At the EAM (force field) level, the AlCu(11$\bar{2}$0) surface (R$\bar{3}$m) (9.7 Å slab) shows a surface energy γ of 1.43 J m⁻².

According to r2SCAN, the CuBiOTe(100) surface (P4/nmm) (6.0 Å slab) (remark: doubtful: it includes the strain energy of another functional's geometry) has a surface energy γ of 0.47 J m⁻².

According to r2SCAN, the (110) surface of chalcopyrite MgSiAs2 (I-42d) (6.3 Å film) has a surface energy γ of 0.75 J m⁻².

At the PBE level, the (010) surface of HfZrO4 (Pmmn) (3.6 Å film) shows a surface energy γ of 0.81 J m⁻².

At the PET-MAD-S 1.6 (machine-learned potential) level, the ZrTiSi$_{4}$(110) surface (F222) (6.4 Å slab) shows a surface energy γ of 2.12 J m⁻².

At the r2SCAN level, the (010) surface of In2ScAlN4 (Cm) (3.4 Å film) (remark: doubtful: it includes the strain energy of another functional's geometry) shows a surface energy γ of 1.33 J m⁻².

According to PBE, the PtNiGe(010) surface (Pmmn) (11.0 Å slab) (remark: doubtful: it includes the strain energy of another functional's geometry) has a surface energy γ of 1.40 J m⁻².

At the LDA level, the strontium subnitride(11$\bar{2}$0) surface (R$\bar{3}$m) (5.7 Å slab) (remark: doubtful: it includes the strain energy of another functional's geometry) shows a surface energy γ of 0.74 J m⁻².